{"compound": "reaction RuCp2* + O* → Ru(Cp)* + cyclo[CH(O)CHCHCHCH]* on Ru(0001)", "method": "r2SCAN+rVV10//rev-vdW-DF2", "remark": "this method puts whole depositions too far uphill", "reaction energy at infinite separation of the adsorbed species [eV]": -0.81}
{"compound": "the gas-phase dissociative ionization e⁻ + Ge(NH2)2 → Ge(NH2)⁺ + NH2 + 2 e⁻", "method": "CCSD(T)//ωB97X-D3(BJ)", "remark": "not checked against measurements", "0 K thermochemical threshold energy [eV]": 10.45}